Computed values

PtCu₃ (No. 139), (100)-oriented surface, 9.3 Å film | r2SCAN+D3(BJ)+SOC (remark: doubtful: it includes the strain energy of another functional's geometry) | γ_surf: 2.44 J/m^2
ZnHg5Te6 (P31m) | DFT (r2SCAN) | energy of mixing ΔE_mix (reference states: ZnTe and HgTe, both in space group P63mc): 4.447 meV per atom
Mg₂Pd₂Ag₉Au₃ (No. 38) | EAM (force field) | polycrystalline shear wave velocity: 1.631 km s⁻¹ | θ_D from elastic constants: 212.3 K
Zr₂ZnN (No. 194) | DFT-PBEsol | electronic density of states near the Fermi level (within about 0.4 eV): 0.550 states/eV per atom
SrAg₂GaSi (No. 107) | DFT (r2SCAN) | volume per atom: 21.0 Å3/atom
AgZn2TlS4 (I-42m) | DFT-PBEsol | θ_D from elastic constants: 242.4 K
Sc₄AgZn₂Al (No. 166), (101̄0)-oriented surface, 4.1 Å film | hybrid DFT (HSE06) | electronic density of states near the Fermi level (within about 0.2 eV): 0.803 states/eV per atom
NpTe (Fm-3m), (110) surface, 8.6 Å film | HSE12s | calculated E_g: 0.00 eV
Cs₂Ni₃Te₄ (No. 69), (110)-oriented surface, 5.7 Å film | TM | work function: 2.80 eV
BaPdAgSn₂ (No. 67), Co_{Pd} center, 1 in 6 | DFT (LDA) | electronic density of states near the Fermi level (within about 0.4 eV): 0.541 states/eV per atom
In₂HfSiO₇ (No. 8), (010)-oriented surface, 8.8 Å film | hybrid DFT (HSE06) | ionization potential (IP): 7.90 eV
Au₃Sn₂Ge₂ (No. 12) | rev-vdW-DF2 | electronic density of states near the Fermi level (within about 0.2 eV): 0.322 states/eV per atom
Ca2N (R-3m), P substituting for N, 1 in 16 | hybrid DFT (HSE06) | electronic density of states near the Fermi level (within about 0.4 eV): 0.234 states/eV per atom
V₆AlSn (No. 200) | hybrid DFT (HSE06) | volume per atom: 14.1 Å3/atom
Ag₅InF₈ (No. 12), neutral V_{F} center (site 1 of 3), 28-atom cell, from the pure elements | hybrid DFT (HSE06) (remark: doubtful: it includes the strain energy of another functional's geometry) | ΔE_f: 3.93 eV
TiNb5Mo6 (Immm) | HISS | calculated E_g: 0.00 eV
Sr₅CaO₆ (No. 12) | r2SCAN+D3(BJ) | volume per atom: 16.4 Å3/atom
Sc2TeS (P63/mmc), (11-20) surface, 5.7 Å film | r2SCAN+SOC | electronic density of states near the Fermi level (within about 0.4 eV): 0.503 states/eV per atom
Zr2Pt2AlBi (I-42d) | DFT-PBEsol (remark: without LO-TO splitting) | ω_max(Γ): 299 cm⁻¹
Sc3IrO6 (R-3), Ca substituting for Sc, 1 in 12 | hybrid DFT (HSE06) | calculated largest eigenvalue gap in the neighborhood of the Fermi level: 2.643 eV | calculated gap between the highest occupied and lowest unoccupied levels: 0.801 eV | M_tot per cell: 1 Bohr magnetons | highest spin magnetic moment among all atomic sites: 0.691 Bohr magnetons
CaCuGa₂Si (No. 5) | DFT-PBEsol | volume per atom: 17.3 Å3/atom
HfTa₄C₅ (No. 87), S_{C} center (next to 2 Hf and 4 Ta), 1 in 15 | WC | electronic density of states near the Fermi level (within about 0.4 eV): 0.321 states/eV per atom
ordered CoSn₀.₅Ge₀.₅ (No. 14), (001)-oriented surface, 13.4 Å film | PET-OMat-S (machine-learned potential) | γ_surf: 1.74 J/m^2
ScPdAg (No. 107), Pt_{Pd} center, 1 in 9 | BEEF-vdW | electronic density of states near the Fermi level (within about 0.4 eV): 0.548 states/eV per atom
Au₂Ag₃ (No. 12), neutral V_{Au} center, 30-atom cell, Ag-rich | PET-OMat-S (machine-learned potential) | ΔE_f: 0.68 eV
ordered MgS₀.₅Te₀.₅ (No. 160), neutral Sᵢ center, 64-atom cell, from the pure elements | DFT-PBEsol | ΔE_f: 0.23 eV
HfTi7N8 (C2/m), Zr substituting for Ti (site 4 of 4), 1 in 21 | DFT-PBEsol | electronic density of states near the Fermi level (within about 0.4 eV): 0.407 states/eV per atom
CoNi (No. 164), (101̄1)-oriented surface, 4.1 Å film | DFT (r2SCAN) | net spin moment: 1.38 μB/atom
Ta₃Mo₅ (No. 160), neutral V_{Ta} center (next to 4 Mo and 4 Ta), 32-atom cell | r2SCAN+SOC | electronic density of states near the Fermi level (within about 0.4 eV): 0.648 states/eV per atom
YNbN2 (Pnma), (010) surface, 8.1 Å film | hybrid DFT (HSE06) | calculated E_g: 0.00 eV
Zn₃Se₂Te (No. 119), As_{Se} center, 1 in 10 | r2SCAN+D3(BJ)-ATM | energy of substitution: 2.04 eV
La₂Pd₆Zn (No. 164), neutral Bᵢ center, 27-atom cell, from the pure elements | DFT-PBEsol | ΔE_f: 1.09 eV